| Crystal | Symmetry | System | Method | Remark | Seebeck coefficient at 600 K (doping 1e+18 per cm³) [μV/K] | Seebeck coefficient at 600 K (doping 1e+19 per cm³) [μV/K] | Seebeck coefficient at 600 K (doping 1e+20 per cm³) [μV/K] | Seebeck coefficient at 600 K (doping 1e+21 per cm³) [μV/K] |
|---|---|---|---|---|---|---|---|---|
| hexagonal Sb2Te | P-3m1, No. 164 | positive charge carriers (holes) | r2SCAN+SOC | The undoped crystal's own electrons and holes change the coefficient by 10 μV/K or more up to 10¹⁹ per cm³ at 300 K, up to 10²⁰ at 600 K and up to 10²⁰ at 900 K, and the second set's often at heavier doping and lower temperature too. Those values, of which some even have their sign reversed, hang on the gap, and on giving electrons and holes the same relaxation time. r2SCAN usually makes a gap too narrow | 16 | 36 | 104 | 35 |
| TiS2 | R-3m | holes | r2SCAN+SOC | The undoped crystal's own electrons and holes change the coefficient by 10 μV/K or more up to 10¹⁹ per cm³ at 300 K, up to 10²⁰ at 600 K and up to 10²⁰ at 900 K, and the second set's often at heavier doping and lower temperature too. Those values hang on the gap, and on giving electrons and holes the same relaxation time. r2SCAN usually makes a gap too narrow. HSE06 gives these bands a gap of 0.61 eV | 89 | 124 | 162 | 64 |
| Sr2ZnSi2O7 | P-421m | holes | r2SCAN+SOC | - | 694 | 495 | 299 | 119 |
| PbS | Pm-3m, No. 221 | positive charge carriers (holes) | HSE06+SOC | - | 71 | 72 | 73 | 76 |